We ran PET-OMAD-S (machine-learned potential) on Al3PAsSb (Cm) and found that its B0 is 65 GPa.
When SrAgSi (P63/mmc) is calculated with HISS, the B0 is 53 GPa.
We ran PET-MAD-S 1.6 (machine-learned potential) on SrMgZn2Ge2 (P-3m1) and found that its B0 is 51 GPa.
When Zr3Au2In (P4/mmm) is calculated with HSE06, the B0 is 123 GPa.
When Ca2CdZnO4 (I-42m) is calculated with PET-OMat-S (machine-learned potential) (remark: doubtful: it relaxed to a cell whose proportions differ from the given one's by over 8%), the B0 is 87 GPa.
When Sr2Mg2Pd2Sn3Ge (C2) is calculated with PBEsol, the B0 is 61 GPa.
We ran HSE06 on PdAgZn (I4mm) (remark: doubtful: it relaxed to a cell whose proportions differ from the given one's by over 8%) and found that its B0 is 110 GPa.
We ran LDA on CsRbK2OI2 (I4mm) and found that its B0 is 20 GPa.
When InGaS2Te (Cc) is calculated with PET-OMat-S (machine-learned potential), the B0 is 20 GPa.
When ZrTiMoCu (F-43m) is calculated with PBEsol, the B0 is 157 GPa.
We ran SevenNet-0 (machine-learned potential) on Cu2CdVS2Se2 (Fmm2) and found that its B0 is 59 GPa.
We ran PBEsol on TaNb6Zn (Pm-3) and found that its B0 is 179 GPa.
We ran PET-OMat-S (machine-learned potential) on ZrTi2VGe2 (P4mm) and found that its B0 is 122 GPa.
When Na5H3F2 (C2/m) is calculated with PET-MAD-S 1.6 (machine-learned potential), the B0 is 30 GPa.
We ran PET-MAD-S 1.6 (machine-learned potential) on Al4P2AsSb (Pmm2) and found that its B0 is 67 GPa.
When Ba4Zn2As3P (Cm) is calculated with PBEsol, the B0 is 43 GPa.
We ran PBEsol on Hg5Se4Te (R3m) and found that its B0 is 49 GPa.
When BiTeO (I4/mmm) is calculated with PBEsol, the B0 is 70 GPa.
We ran PBEsol on SrCaNI (R3m) and found that its B0 is 51 GPa.
We ran PET-OMAD-S (machine-learned potential) on BaIn2H2 (P-3m1) and found that its B0 is 33 GPa.
We ran PET-MAD-S 1.6+D3(BJ) (machine-learned potential) on MgZn4S4Te (R3m) and found that its B0 is 66 GPa.
We ran r2SCAN on MoMn2Si (Fm-3m) and found that its B0 is 285 GPa.
When LaAu2ZnGa (I-4m2) is calculated with PET-OMat-S (machine-learned potential) (remark: doubtful: it relaxed to a cell whose proportions differ from the given one's by over 8%), the B0 is 83 GPa.
When RbAlSe2 (I4/mcm) is calculated with PET-OMAD-S (machine-learned potential), the B0 is 25 GPa.
We ran r2SCAN on Ga2O3 (R-3) and found that its B0 is 187 GPa. Experiment gives Ga2O3 (β, C2/m) a bulk modulus of 185 GPa (Voigt average from measured single-crystal stiffnesses).
We ran PBEsol on Ag4Cd2Si2Se7S (Pm) and found that its B0 is 56 GPa.
When Cd3Sc3As3Se2S (Cm) is calculated with PBEsol (remark: doubtful: it relaxed to a cell whose proportions differ from the given one's by over 8%), the B0 is 56 GPa.
When Hg3ZnS2Te2 (Amm2) is calculated with PET-MAD-S 1.6+D3(BJ) (machine-learned potential), the B0 is 51 GPa.
We ran PBEsol on Pt5Pd (Cmmm) and found that its B0 is 275 GPa.
When Ti3RuAl2 (P4/mmm) is calculated with PBEsol, the B0 is 133 GPa.
When FrCsAgScCl6 (F-43m) is calculated with PBEsol, the B0 is 32 GPa.
We ran PET-MAD-S 1.6+D3(BJ) (machine-learned potential) on RaSrBr4 (R-3m) and found that its B0 is 28 GPa.